Computed values

With r2SCAN+rVV10, we obtain for ReTcTe<sub>4</sub> (P-1) a magnetic moment of 0.00 Bohr magnetons per atom. Calculations on Co<sub>2</sub>NiAl<sub>2</sub> (I4/mmm) with r²SCAN yield a magnetic moment of 0.63 Bohr magnetons per atom. With r²SCAN, we obtain for Th<sub>3</sub>IrAs<sub>2</sub> (P4/nmm) a magnetic moment of 0.00 Bohr magnetons per atom. Calculations on PrPd2Si2 (I4/mmm, #139) with GGA-PBE (remark: 4f moments left out) yield a magnetic moment of 0.00 Bohr magnetons per atom.